[HSE06] CdHe2HfF6 (space group #225), on the lattice of CdHe2TiF6: computed electronic band gap = 8.9 eV
[HSE06] YCrO3 (yttrium orthochromite) (space group #167) (remark: not the ground state): computed electronic band gap = 4.1 eV